crystal	symmetry	case	functional	index of refraction n(λ → ∞) at the independent-particle level	Δn(ω→0) in the IPA
Zn16Ga8PO16N7	Pm	gap: own, wavelength: 589, thickness: 500	r2SCAN with independent particles and B3LYP's gap, at long wavelengths	2.10	0.032
Ca4MgO5	I4	gap: HSE06, wavelength: 589, thickness: 500	r2SCAN with independent particles and HSE06's gap, at long wavelengths	1.81	0.002
Ag4HgGe2S7	Cc	gap: HSE06, wavelength: 589, thickness: 500	r2SCAN with independent particles and HSE06's gap, at long wavelengths	2.56	0.074
BaZn2O3	Immm	gap: HSE06, wavelength: 589, thickness: 500	r2SCAN with independent particles and HSE06's gap, at long wavelengths	2.00	0.011
PrOS	Cmce	gap: HSE06, wavelength: 589, thickness: 500	r2SCAN with independent particles and HSE06's gap, at long wavelengths	2.28	0.232
Sr24Hf6O35Te	P1	gap: HSE06, wavelength: 589, thickness: 500	r2SCAN with independent particles and HSE06's gap, at long wavelengths	1.93	0.042